Crystal; Symmetry; System; Functional; Remark; Isotropic part of the zinc-67 hyperfine coupling [MHz]; Zn-67 anisotropic HFCC A_dip (A∥ = A_iso + 2A_dip) [MHz]
wurtzite ZnO; P63mc; Pt on Zn's site, charge +2, spin 1, about C3v symmetry, nucleus: Zn with 4 O at 1.92 to 2.07 Å, 3.04 Å from the atom with the most spin, mean of 3 alike; PBEsol on HSE06 geometries; "the ground state is unsure; the isotropic part lacks core polarization"; -2.71; 0.05